DFT results

* Ca4GeN4 [P21/c], Li on Ca's site, site 4e at 0.42 0.24 0.46: HSE06 (remark: further charges may be stable) charge-state transition level (3+/1-) referenced to the VBM 0.72 eV, charge-state transition level (3+/1-) under the CBM 1.73 eV
* carbon [Fd$\bar{3}$m, No. 227], interstitial hydrogen (H$_\text{i}$): r2SCAN with HSE06 band edges charge-state transition level (1+/0) referenced to the VBM 1.54 eV, charge-state transition level (1+/0) under the CBM 3.76 eV, charge-state transition level (0/1-) referenced to the VBM 3.94 eV, charge-state transition level (0/1-) under the CBM 1.36 eV
* Pd$_{3}$Ta$_{2}$Se$_{8}$ [Pbam, No. 55], vacant selenium site (VSe), site 4h at 0.07 0.38 0.5: r2SCAN with HSE06 band edges (remark: further charges may be stable) charge-state transition level (1+/0) referenced to the VBM 0.33 eV, charge-state transition level (1+/0) under the CBM 0.90 eV
* c-indium sesquioxide, aluminum–zinc complex (AlIn–ZnIn): HSE06 charge-state transition level (0/1-) referenced to the VBM 1.09 eV, charge-state transition level (0/1-) under the CBM 1.51 eV